compound; space group; case; theory; remark; result
Re2S2TeSe; Imm2, No. 44; -; DFT (LDA); -; density of states within about 0.4 eV of the Fermi level 0.135 states/eV per atom
BaSrCo4P8; P4/mmm; -; DFT (r2SCAN); -; density of states within about 0.4 eV of the Fermi level 0.554 states/eV per atom
GaBiSe2; P-1, No. 2; keeping the GaBiS2 lattice; BEEF-vdW; -; density of states within about 0.4 eV of the Fermi level 0.135 states/eV per atom
YLuCr2O8; I-4m2, No. 119; FM state; OFR2; -; "density of states within about 0.4 eV of the Fermi level 0.386 states/eV per atom; spin polarisation near the Fermi level 98.76 %; largest spin moment on one atom 0.937 μB"
Sc2Pt8Bi; P4/mmm, No. 123; -; OFR2; -; density of states within about 0.4 eV of the Fermi level 0.442 states/eV per atom
Hf2Zr5C3N4; R3m; at 4 GPa; DFT-PBEsol; -; density of states within about 0.4 eV of the Fermi level 0.241 states/eV per atom
Ta4MoRuC2N4; Cm, No. 8; (001) plane strained biaxially by +0.5%; optPBE-vdW; -; "density of states within about 0.4 eV of the Fermi level 0.448 states/eV per atom; energy relative to the unstrained cell 0.668 meV/atom; mean in-plane stress, positive in tension 2.045 GPa"
Ta4MoSe10; Cm, No. 8; -; DFT (r2SCAN); -; density of states within about 0.4 eV of the Fermi level 0.410 states/eV per atom
Sc4WMn5; P4/mmm; spins alternating (100) planes; hybrid DFT (HSE06); -; "density of states within about 0.4 eV of the Fermi level 0.423 states/eV per atom; largest spin moment on one atom 3.967 μB"
HfTi2Fe3Rh3Ga3; Imm2, No. 44; -; DFT (r2SCAN); -; density of states within about 0.4 eV of the Fermi level 0.257 states/eV per atom
Co13Fe3; Amm2; -; vdW-DF2; -; "density of states within about 0.4 eV of the Fermi level 1.269 states/eV per atom; spin polarisation near the Fermi level -33.02 %; largest spin moment on one atom 2.420 μB"
Zr2TiV6Mn3; Immm, No. 71; -0.5% uniaxial strain parallel to [001]; BLYP; -; density of states within about 0.4 eV of the Fermi level 1.062 states/eV per atom
Nb2Ta2S5Se3; P3m1, No. 156; pressurized to 3 GPa; r2SCAN+D3(BJ); -; density of states within about 0.4 eV of the Fermi level 0.479 states/eV per atom
Ir2Rh4Al3Sn3; Pmmm, No. 47; -; DFT-PBEsol; -; "density of states within about 0.4 eV of the Fermi level 0.412 states/eV per atom; shear modulus (Hill average) 35.15 GPa; Young's modulus (Hill average) 99.40 GPa; Poisson's ratio (Hill average) 0.414; longitudinal speed of sound in a polycrystal 4.593 km/s; transverse speed of sound in a polycrystal 1.760 km/s"
Sc2VNiO6; P21/c, No. 14; -; DFT-PBEsol; doubtful; "density of states within about 0.4 eV of the Fermi level 0.322 states/eV per atom; spin polarisation near the Fermi level -86.96 %"
MnSn6; Cmcm, No. 63; pressurized to 4 GPa; DFT (r2SCAN); -; "density of states within about 0.4 eV of the Fermi level 0.512 states/eV per atom; spin polarisation near the Fermi level -6.38 %; largest spin moment on one atom 3.742 μB"